Calculated properties

At the rev-vdW-DF2 level, adsorbed RuH(PF3)3 on the Ru/Si-terminated (110) surface of CsCl-type RuSi shows a shortest bond from adsorbate Ru to surface Si of 2.52 Å, a shortest bond from adsorbate Ru to surface Ru of 2.98 Å, a shortest bond from adsorbate H to surface Ru of 1.77 Å, a longest Ru-P bond length within the adsorbate of 2.23 Å, a longest F-P bond length within the adsorbate of 1.59 Å and a Ru-H bond length within the adsorbate of 1.84 Å.